formula  space group  method  remark  average electron effective mass [m_e]
BeCd2ZnSe4  R3m  SOGGA  -  0.10
tetragonal BaCu<sub>2</sub>O<sub>4</sub>  I4<sub>1</sub>/a, no. 88  DFT (PBEsol)  doubtful  6.53
monoclinic Al<sub>4</sub>SeS<sub>3</sub>  Cm, no. 8  DFT-LDA  doubtful  0.41
monoclinic Cd<sub>2</sub>ZnSeSTe  C2, no. 5  WC  -  0.06
monoclinic Hf<sub>2</sub>ZrTiSe<sub>8</sub>  C2/m, no. 12  r2SCAN+rVV10  doubtful  0.53
tetragonal CsRbTeF<sub>4</sub>Br<sub>2</sub>  I-4m2, no. 119  DFT (PBEsol)  doubtful  0.63
orthorhombic CaMgCd<sub>2</sub>O<sub>4</sub>  Cmmm, no. 65  DFT (PBEsol)  -  0.18
K3 Na2 P2 Rb1  #156  DFT (PBEsol)  -  0.13
rhombohedral Li<sub>2</sub>KInCl<sub>6</sub>  R-3, no. 148  DFT (PBEsol)  -  0.81
rhombohedral LuAgSeTe  R-3m, no. 166  DFT (r2SCAN)  -  0.49
orthorhombic Na<sub>2</sub>CdI<sub>4</sub>  Cmmm, no. 65  TASK  -  0.71
cubic Ca<sub>3</sub>SnSe<sub>4</sub>  Pm-3m, no. 221  DFT (r2SCAN)  -  0.07